Computed values

Crystal & Symmetry & System & Method & Result \\
\hline
Mo & Im$\bar{3}$m, no. 229 & constant hydrostatic P = 4 GPa, tension ∥ [111], other σ$_{ij}$ relaxed, σ and ε referenced to the state under P alone & r2SCAN meta-GGA & transverse strain (perpendicular to the load and to [1-10], at 1% tensile strain) -0.3 %; transverse strain (perpendicular to the load and to [1-10], at 2.5% tensile strain) -0.8 %; transverse strain (perpendicular to the load and to [1-10], at 5% tensile strain) -1.6 %; transverse strain (perpendicular to the load and to [1-10], at 7.5% tensile strain) -2.3 %; transverse strain (perpendicular to the load and to [1-10], at 10% tensile strain) -3.0 %; transverse strain (perpendicular to the load and to [1-10], at 12.5% tensile strain) -3.7 % \\
Ta & Im$\bar{3}$m, no. 229 & [110] tensile deformation with full transverse and shear relaxation & r2SCAN meta-GGA & transverse strain (perpendicular to the load and to [001], at 1% tensile strain) -0.2 %; transverse strain (perpendicular to the load and to [001], at 2.5% tensile strain) -0.5 %; transverse strain (perpendicular to the load and to [001], at 5% tensile strain) -0.9 %; transverse strain (perpendicular to the load and to [001], at 7.5% tensile strain) -0.8 % \\
MoSi$_2$ & I4/mmm, no. 139 & C11b phase, under uniaxial compressive stress along [100] & r2SCAN meta-GGA & transverse strain (along [010], at 0.8% compressive strain) 0.2 %; transverse strain (along [010], at 2% compressive strain) 0.5 %; transverse strain (along [010], at 4% compressive strain) 1.1 %; transverse strain (along [010], at 6% compressive strain) 1.6 %; transverse strain (along [010], at 8% compressive strain) 2.2 %; transverse strain (along [010], at 10% compressive strain) 3.0 % \\
GaAs & F-43m & in compression along [100], other stresses relaxed & r2SCAN meta-GGA & transverse strain (perpendicular to the load and to [010], at 12% compressive strain) 4.4 %; transverse strain (perpendicular to the load and to [010], at 14% compressive strain) 5.3 %; transverse strain (perpendicular to the load and to [010], at 16% compressive strain) 6.2 %; transverse strain (perpendicular to the load and to [010], at 18% compressive strain) 7.1 %; transverse strain (perpendicular to the load and to [010], at 20% compressive strain) 8.1 %; transverse strain (perpendicular to the load and to [010], at 22% compressive strain) 9.1 % \\